DFT results

MgGeN2 (R-3m) by PBE => CBM effective mass 0.40 m0
KF (Fm-3m) by r²SCAN+rVV10 => CBM effective mass 0.54 m0
tetragonal strontium molybdate by PBEsol => CBM effective mass 2.34 m0
B₂AsSb (R3m), uniaxially strained by -1.5% along [0001] by r2SCAN => CBM effective mass 0.30 m0
dolomite MgCaC₂O₆ (R3̄) by PBE => CBM effective mass 1.99 m0
beta-CdH₂O₂ by GLLB-SC => CBM effective mass 0.39 m0
zinc-blende ZnS by PBE => CBM effective mass 0.18 m0; vs experimental value: electron mass 0.34 m_e (cubic)
alpha-alane by LDA (VWN) => CBM effective mass 0.31 m0